DFT results

At the PBE+U level, rutile iron difluoride shows a computed smallest direct gap of 3.07 eV.